First-principles data

When Ba3CrO6 (Cmc21, #36) is calculated with DFT-HSE06, the theoretical electronic band gap is 1.86 eV.
We ran r2SCAN+rVV10 on a (021)-oriented In2SeTe2 surface (Cc, #9) and found that its surface energy γ is 0.49 J m-2.